Zr4Mn3Fe3Ni2 in P63/mmc / r2SCAN meta-GGA / mass density: 7.41 g/cc / energy relative to competing phases: 57 meV/atom / E_coh: 4.85 eV atom⁻¹ / DOS at the Fermi level: 0.80 per eV per atom